{"formula": "amorphous InGaZnO4 of low density (5.24 g/cm³)", "case": "Ga atom (bonded to 5 O; 3.75 Å from the defect) at interstitial H (charge -1; as H on metal; nearest metals Zn at 1.7 Å, Zn at 1.8 Å, Zn at 3.5 Å, Ga at 3.6 Å and In at 3.7 Å)", "xc": "HSE06 on r2SCAN geometries", "remark": "such values missed their lab check; a learned potential made the glass; usually not the lowest form at this charge; includes a lasting rearrangement of the glass", "⁷¹Ga quadrupolar coupling constant C_Q [MHz]": -5.5}
{"formula": "a-In–Ga–Zn–O with cation ratio In:Ga:Zn = 1:3:2", "case": "Ga atom (bonded to 4 O; 3.81 Å from the defect) at an O vacancy (charge 0; the missing O was bonded to 1 In and 2 Ga; nearest metals Ga at 1.5 Å, Ga at 1.6 Å, In at 2.7 Å, Zn at 3.3 Å and In at 3.5 Å)", "xc": "DFT (r2SCAN)", "remark": "such values missed their lab check; a learned potential made the glass", "⁷¹Ga quadrupolar coupling constant C_Q [MHz]": 15.2, "quadrupolar asymmetry": 0.42}
{"formula": "a-In–Ga–Zn–O with cation ratio In:Ga:Zn = 3:1:1", "case": "Ga atom (with a share of the trapped electrons; neighbours O at 1.86, 1.88 and 1.95 Å; nearest metal Zn at 2.34 Å; 2.62 Å from the defect) at interstitial H (charge -1; as a hydroxyl; nearest metals Zn at 2.3 Å, Zn at 2.4 Å, Ga at 2.5 Å, Ga at 2.6 Å and In at 2.6 Å)", "xc": "HSE06 on r2SCAN geometries", "remark": "such values missed their lab check; a learned potential made the glass; it may ionize in a larger cell; metals trap two of the electrons, and in HSE06 such forms are almost never as stable as charge +1", "⁷¹Ga quadrupolar coupling constant C_Q [MHz]": -27.4, "quadrupolar asymmetry": 0.77}
{"formula": "a-GaZnO (Ga:Zn = 5:1)", "case": "Ga atom (bonded to 5 O; 3.93 Å from the defect) at an O vacancy (charge +2; the missing O was bonded to 3 Ga and 1 Zn; nearest metals Ga at 1.9 Å, Zn at 2.4 Å, Ga at 2.4 Å, Ga at 2.5 Å and Ga at 3.2 Å)", "xc": "HSE06 on r2SCAN geometries", "remark": "such values missed their lab check; a learned potential made the glass", "⁷¹Ga quadrupolar coupling constant C_Q [MHz]": -28.1}
{"formula": "a-In–Ga–Zn–O with cation ratio In:Ga:Zn = 1:2:1", "case": "Ga atom (bonded to 5 O; 2.51 Å from the defect) at interstitial H (charge -1; as a hydroxyl; nearest metals Ga at 2.5 Å, Ga at 2.6 Å, Zn at 2.6 Å, In at 2.8 Å and Ga at 2.8 Å)", "xc": "DFT (r2SCAN)", "remark": "such values missed their lab check; a learned potential made the glass; it may ionize in a larger cell; metals trap two of the electrons, and in HSE06 such forms are almost never as stable as charge +1", "⁷¹Ga quadrupolar coupling constant C_Q [MHz]": 19.0, "quadrupolar asymmetry": 0.11}
{"formula": "a-In–Ga–Zn–O with cation ratio In:Ga:Zn = 2:1:1", "case": "Ga atom (bonded to 4 O; 3.70 Å from the defect) at an O vacancy (charge 0; the missing O was bonded to 1 In, 1 Ga and 1 Zn; nearest metals Ga at 1.5 Å, In at 1.9 Å, Zn at 2.5 Å, Ga at 3.4 Å and Zn at 3.5 Å)", "xc": "DFT (r2SCAN)", "remark": "such values missed their lab check; a learned potential made the glass; the sign means little, as η is near 1", "⁷¹Ga quadrupolar coupling constant C_Q [MHz]": -9.3, "quadrupolar asymmetry": 0.93}
{"formula": "amorphous Ga2O3", "case": "Ga atom (bonded to 5 O; to 4 O without the defect; 3.18 Å from the defect) at an O vacancy holding one H (charge -1; as H on metal; the missing O was bonded to 4 Ga; nearest metals Ga at 1.9 Å, Ga at 2.1 Å, Ga at 2.2 Å, Ga at 2.3 Å and Ga at 3.2 Å)", "xc": "LAK on r2SCAN geometries", "remark": "such values missed their lab check; a learned potential made the glass; metals trap two of the electrons, and in HSE06 such forms are almost never as stable as charge +1", "⁷¹Ga quadrupolar coupling constant C_Q [MHz]": -18.0}
{"formula": "a-In–Ga–Zn–O with cation ratio In:Ga:Zn = 1:3:6", "case": "Ga atom (bonded to 4 O; 3.61 Å from the defect) at an O vacancy holding one H (charge -1; as H on metal; the missing O was bonded to 2 Ga and 2 Zn; nearest metals Ga at 1.8 Å, Ga at 2.2 Å, Zn at 2.4 Å, Zn at 2.6 Å and Zn at 2.9 Å)", "xc": "LAK on r2SCAN geometries", "remark": "such values missed their lab check; a learned potential made the glass; metals trap two of the electrons, and in HSE06 such forms are almost never as stable as charge +1; the sign means little, as η is near 1", "⁷¹Ga quadrupolar coupling constant C_Q [MHz]": 9.3}
{"formula": "a-In–Ga–Zn–O with cation ratio In:Ga:Zn = 1:4:1", "case": "Ga atom (bonded to 5 O; 3.64 Å from the defect) at interstitial H (charge -1; as H on metal; nearest metals Zn at 1.6 Å, Ga at 1.8 Å, Ga at 2.7 Å, Ga at 3.4 Å and Ga at 3.4 Å)", "xc": "HSE06 on r2SCAN geometries", "remark": "such values missed their lab check; a learned potential made the glass; usually not the lowest form at this charge", "⁷¹Ga quadrupolar coupling constant C_Q [MHz]": 16.0}
{"formula": "a-InGaO (In:Ga = 2:1)", "case": "Ga atom (bonded to 4 O; 3.36 Å from the defect) at an O vacancy holding one H (charge +1; as H on metal; the missing O was bonded to 1 In and 2 Ga; nearest metals Ga at 2.1 Å, Ga at 2.5 Å, In at 3.1 Å, Ga at 3.2 Å and Ga at 3.6 Å)", "xc": "DFT (r2SCAN)", "remark": "such values missed their lab check; a learned potential made the glass; the sign means little, as η is near 1", "⁷¹Ga quadrupolar coupling constant C_Q [MHz]": 17.2, "quadrupolar asymmetry": 0.95}
{"formula": "a-InGaO (In:Ga = 1:2)", "case": "Ga atom (bonded to 4 O; 2.80 Å from the defect) at interstitial H (charge +1; as a hydroxyl; nearest metals Ga at 2.3 Å, In at 2.5 Å, Ga at 2.7 Å, Ga at 2.8 Å and In at 3.1 Å)", "xc": "DFT (r2SCAN)", "remark": "such values missed their lab check; a learned potential made the glass", "⁷¹Ga quadrupolar coupling constant C_Q [MHz]": 15.3, "quadrupolar asymmetry": 0.50}
{"formula": "amorphous In-Ga oxide (In:Ga = 1:1)", "case": "Ga atom (bonded to 5 O; 3.54 Å from the defect) at an O vacancy (charge 0; the missing O was bonded to 2 In and 1 Ga; nearest metals In at 1.8 Å, In at 2.3 Å, Ga at 3.0 Å, Ga at 3.1 Å and Ga at 3.3 Å)", "xc": "HSE06 on r2SCAN geometries", "remark": "such values missed their lab check; a learned potential made the glass", "⁷¹Ga quadrupolar coupling constant C_Q [MHz]": 8.7}
{"formula": "a-In–Ga–Zn–O with cation ratio In:Ga:Zn = 2:2:1", "case": "Ga atom (neighbours O at 1.86, 1.88, 1.89, 2.02 and 2.08 Å; nearest metal Ga at 3.03 Å; 2.83 Å from the defect) at interstitial H (charge +1; as a hydroxyl; nearest metals Ga at 2.5 Å, In at 2.7 Å, Ga at 2.8 Å, Zn at 2.8 Å and In at 2.9 Å)", "xc": "DFT (r2SCAN)", "remark": "such values missed their lab check; a learned potential made the glass", "⁷¹Ga quadrupolar coupling constant C_Q [MHz]": -19.6, "quadrupolar asymmetry": 0.85}
{"formula": "a-GaZnO (Ga:Zn = 1:2)", "case": "Ga atom (with a share of the trapped electrons; neighbours O at 1.89, 1.89 and 1.98 Å; nearest metal Zn at 2.38 Å; 2.68 Å from the defect) at interstitial H (charge -1; as a hydroxyl; nearest metals Ga at 2.3 Å, Zn at 2.4 Å, Ga at 2.7 Å, Ga at 2.8 Å and Zn at 2.9 Å)", "xc": "LAK on r2SCAN geometries", "remark": "such values missed their lab check; a learned potential made the glass; metals trap two of the electrons, and in HSE06 such forms are almost never as stable as charge +1", "⁷¹Ga quadrupolar coupling constant C_Q [MHz]": -21.5, "quadrupolar asymmetry": 0.72}
{"formula": "amorphous In-Ga-Zn oxide (In:Ga:Zn = 1:1:2)", "case": "Ga atom (bonded to 4 O at 1.80 to 1.88 Å), defect-free, quenched sample 4", "xc": "LAK on r2SCAN geometries", "remark": "such values missed their lab check; a learned potential made the glass", "⁷¹Ga quadrupolar coupling constant C_Q [MHz]": -13.7}
{"formula": "a-In–Ga–Zn–O with cation ratio In:Ga:Zn = 3:2:1", "case": "Ga atom (bonded to 5 O; to 4 O without the defect; 2.41 Å from the defect) at interstitial H (charge -1; as a hydroxyl; nearest metals Ga at 2.4 Å, In at 2.8 Å, In at 2.9 Å, In at 3.1 Å and Ga at 3.1 Å)", "xc": "HSE06 on r2SCAN geometries", "remark": "such values missed their lab check; a learned potential made the glass; metals trap two of the electrons, and in HSE06 such forms are almost never as stable as charge +1; includes a lasting rearrangement of the glass", "⁷¹Ga quadrupolar coupling constant C_Q [MHz]": -10.6}